First-principles data

the loss of one H atom from adsorbed CH<sub>2</sub>CHCHCH<sub>2</sub> to the Ru(0001) surface, leaving CH<sub>2</sub>CHCHCH* and H* was studied in r²SCAN+rVV10//rev-vdW-DF2 (remark: not checked against measurements), where its reaction energy (each species adsorbed separately) equals -0.34 eV.